With r²SCAN, we obtain for Lu2MnS4 (Fd-3m) a bulk modulus of 71 GPa.
Calculations on Co12Mn5Y2 (R3m) (wavelength: 633, thickness: 10) with r2SCAN, from the optical spectrum yield a plasma energy of the free electrons of 3.30 eV.
Calculations on Al4Fe3Mn2 (P-3m1) with r²SCAN yield a formation energy of -0.2 eV per atom.
With HSE, we obtain for Cl6CrCs2K (Fm-3m) (remark: the magnetic order is undecided) a net magnetic moment of 0.0 μB per atom.